DFT results

r2SCAN with semicore states run on amorphous InGaZnO4 of low density (5.53 g/cm³), Ga atom (bonded to 4 O at 1.83 to 1.88 Å), defect-free, quenched sample 8 (remark: such values missed their lab check; a learned potential made the glass) finished: C_Q (e²qQ/h) of ⁷¹Ga = -11.4 MHz